rev-vdW-DF2 run on reaction Ru(CH2CHCHCH2)(PhEt)* + O* → Ru(CH2CHCHCH2)* + cyclo[C(CH2CH3)(O)CHCHCHCHCH]* on Ru(0001) precovered with 7.5 O per nm², 1.59 nm² cell, PhEt: ethylbenzene (remark: the barrier may be far too high, as the path may not begin at the reactant's lowest pose; the barrier may be too low, as DFT didn't follow the whole path; DFT didn't follow the whole path) finished: Ru-C distance in the transition state (breaking bond) = 2.70 Å, C-O distance in the transition state (forming bond) = 1.48 Å, magnitude of the transition state's imaginary frequency (rigid slab) = 168 cm-1, net Bader charge on the adsorbate in the transition state = -0.20 e, zero-point correction to the forward barrier = 0.06 eV